Calculated properties

PBE0@PBE run on PbLa2S4 (space group I-42d) finished: computed band gap = 3.99 eV
PW91 run on Mo2Nb (space group I4/mmm) finished: computed band gap = 0.00 eV
HSEsol run on Ga2ZnS2Se2 (space group Cmm2) finished: computed band gap = 2.42 eV
DFT (r2SCAN) run on ZnMgSe2 (space group P3m1), +0.8% (0001) biaxial strain finished: computed band gap = 2.24 eV